Simulation summary

formula  case  method  remark  Bader charge of the attacked Al [e]  Bader charge of the leaving O [e]  Bader charge of the molecule's Br [e]  Bader charge of the transferred H [e]
Al3O3N glass  reaction Al-O + HBr → Al-Br + H-O of one molecule with one Al-O bond, at one 1.76 Å bond picked as typical, with the attacked Al bonded to 2 O and 2 N, and the leaving O to 3 Al at angles of 93° and 137° to the bond, in the product  r²SCAN+rVV10  a learned potential made the glass; other bonds change too; the attacked bond doesn't fully break  2.44  -1.54  -0.83  0.64